First-principles data

crystal & symmetry & method & Yb spin moment [μB] \\
\hline
LiYbW$_2$O$_8$ & P2/c, No. 13 & r²SCAN & 0.94 \\